First-principles data

| crystal | space group | case | functional | near-Fermi-level density of states (DOS, window half-width ≈ 0.2 eV) [states/eV per atom] | degree of spin polarisation around EF [%] | highest spin moment of any atom [μ_B] | ΔE vs. the undeformed cell [meV per atom] | ⟨σ∥⟩ (tension positive) [GPa] |
|---|---|---|---|---|---|---|---|---|
| LiPd2FeO4 | C2/m | +3% biaxial strain in the (010) plane, other dimensions held | DFT-PBE | 0.485 | -22.61 | 1.992 | 20.72 | 9.973 |